{"formula": "Sr2Ca2MgCdP4", "sg": "Cm", "case": "+2% uniaxial strain along [100], other dimensions held", "xc": "DFT (PBEsol)", "energy relative to the unstrained cell [meV/atom]": 2.566, "uniaxial stress, positive in tension [GPa]": 1.792}
{"formula": "ZrNbGaC", "sg": "P3m1", "xc": "DFT (PBEsol)", "density of states within about 0.4 eV of the Fermi level [states/eV per atom]": 0.349}
{"formula": "InScCl6", "sg": "C2", "xc": "PET-OMat-S+D3(BJ) (machine-learned potential)", "remark": "without LO-TO splitting", "highest zone-center phonon frequency [cm-1]": 313}
{"formula": "Sr3GeH2", "sg": "Cmcm", "xc": "DFT (PBEsol)", "remark": "without LO-TO splitting", "highest zone-center phonon frequency [cm-1]": 1001}